Computed values

## (0001) face of beta-Si3N4 carrying 6.0 NH2 sites and 6.0 NH sites per nm², band of the N-H stretch of hydrogen-bonded NH2 bonded to Si (the lower in wavenumber of 2 such; one mode per cell) at the reacting site before the step N-Hf(NH2)(NMe2)2* + NH3 → N-Hf(NH2)2(NMe2)* + HNMe2 (earlier: Hf(NMe2)4 binds at N-H and loses NMe2 as HNMe2, then NH3 replaces the grafted group's NMe2 with NH2, releasing HNMe2), simulation cell of 1.5 nm²
PBEsol results
bond length averaged over the stretching bonds: 1.041 Å

## a-SiO2 (4.1 OH/nm²), band of the Hf-N stretch of N bonded to two C and Hf (mixed with the skeletal bend at N bonded to two C and Hf; N-C stretch of CH2 bonded to C and N; the lower in wavenumber of 2 such; 2 modes per cell) at the reacting site before the step O-H* + O-Hf(NEtMe)3* → (O)2Hf(NEtMe)2* + HNEtMe (earlier: Hf(NEtMe)4 binds at O-H and loses NEtMe as HNEtMe), simulation cell of 1.5 nm²
PBEsol results
remark: one small patch, and a learned potential made the glass
bond length averaged over the stretching bonds: 2.044 Å

## bare Si(100), with buckled dimers (p(2×2)), band of the symmetric Hf-C stretch of CH bonded to two C and Hf (one mode per cell) at the reacting site after the step HfCp(NMe2)3 → Hf(C5H5)(NMe2)2* + NMe2*, 1.2 nm² cell
rev-vdW-DF2 results
remark: the product may have lower forms
bond length averaged over the stretching bonds: 2.458 Å

## bare Mo(110), band of the antisymmetric Mo-O stretch of O bonded to three Mo (the higher in wavenumber of 2 such; one mode per cell) at the reacting site after the step OH* → O* + H* (earlier: OH is adsorbed alone), 1.1 nm² cell
PBEsol results
remark: the product may have lower forms
bond length averaged over the stretching bonds: 2.042 Å

## amorphous InGaZnO4 with 6.9 OH per nm², band of the O-H stretch of OH bonded to Ga (one mode per cell) at the reacting site before the step O-H* + O-Si(SiCl3)Cl2* → (O)2Si(SiCl3)Cl* + HCl (earlier: Si2Cl6 binds at O-H and loses Cl as HCl; SiCl3 = trichlorosilyl), 1.2 nm² cell
r²SCAN+rVV10 results
remark: one small patch, and a learned potential made the glass
bond length averaged over the stretching bonds: 0.963 Å
Cartesian interatomic force constant along the bond: 49.6 eV/Å²

## hydroxylated α-Al2O3(0001) slab bearing 15.3 bridging OH per square nanometer of surface, band of the Al-O stretch of OH bonded to two Al (mixed with the bend of OH bonded to two Al; one mode per cell) at the reacting site before the step O-H* + (O)2MoF4* → (O)3MoF3* + HF (earlier: MoF6 binds at O-H and loses F as HF, then the grafted group loses F as HF to another O-H), simulation cell of 1.4 nm²
r²SCAN+rVV10 results
bond length averaged over the stretching bonds: 1.801 Å
Cartesian interatomic force constant along the bond: 12.0 eV/Å²

## clean Rh(111), band of the C-H stretch of CH3 bonded to N (the lower in wavenumber of 2 such; 2 modes per cell) at the reacting site after the step SiMe3(NMe2) → SiMe3* + NMe2*, simulation cell of 1.0 nm²
r²SCAN+rVV10 results
remark: the product may have lower forms
bond length averaged over the stretching bonds: 1.107 Å
Cartesian interatomic force constant along the bond: 25.5 eV/Å²

## hydroxylated monoclinic HfO2(-111) slab carrying 2.3 bridging and 2.3 terminal OH groups per square nanometer, band of the symmetric Mo-F stretch of F bonded to Mo (one mode per cell) at the reacting site after the step O-H* + MoF6 → O-MoF5* + HF, simulation cell of 1.3 nm²
rev-vdW-DF2 results
remark: other bonds also changed, which the equation doesn't show; the product may have lower forms
bond length averaged over the stretching bonds: 1.855 Å

## uncovered GaAs(110), band of the antisymmetric C-H stretch of CH3 bonded to N (the lower in wavenumber of 2 such; 2 modes per cell) at the reacting site after the step SiMe3(NMe2) → SiMe3* + NMe2*, simulation cell of 1.4 nm²
rev-vdW-DF2 results
remark: the product may have lower forms
bond length averaged over the stretching bonds: 1.112 Å

## Ru(0001) with a (2×2) O adlayer at quarter-monolayer coverage in hcp hollows, band of the symmetric Ru-C stretch of CH2 bonded to C and two Ru (mixed with the skeletal bend at CH2 bonded to C and two Ru; one mode per cell) at the reacting site after the step ZnEt2 → ZnEt* + Et*, simulation cell of 1.0 nm²
rev-vdW-DF2 results
remark: the product may have lower forms
bond length averaged over the stretching bonds: 2.205 Å

## cubic (zinc-blende) ZnS(110) with H2S adsorbed two-thirds molecularly and one-third dissociatively as SH and H, at one molecule per surface Zn site, band of the symmetric Si-C stretch of CH3 bonded to Si (one mode per cell) at the reacting site after the step S-H* + SiMe3(NMe2) → S-SiMe3* + HNMe2, simulation cell of 1.2 nm²
PBEsol results
remark: the product may have lower forms
bond length averaged over the stretching bonds: 1.862 Å

## clean Ir(111), band of the symmetric C-H stretch of CH3 bonded to Ir (one mode per cell) at the reacting site after the step SiMe3* → SiMe2* + Me* (earlier: SiMe3(NMe2) dissociates at its bond to NMe2), simulation cell of 1.0 nm²
rev-vdW-DF2 results
remark: the product may have lower forms
bond length averaged over the stretching bonds: 1.101 Å